First-principles data

Q: What does HSE06 give for ZrPdSn in F-43m?
A: The clamped-ion dielectric permittivity ε(∞) is 17.4, the refractive index (RI) is 4.18, the birefringence Δn is 0.000, the optical reflectivity at photon energies below Eg is 0.377 and the αel is 13.0 Å³ per formula unit.